According to optB86b-vdW, Cs2SnI6 (space group Fm-3m) (remark: without LO-TO splitting) has a highest-frequency Γ mode without LO–TO splitting of 154 1/cm.

At the RPBE level, EuKGeS4 (space group P21) (remark: without LO-TO splitting) shows a highest-frequency Γ mode without LO–TO splitting of 377 1/cm.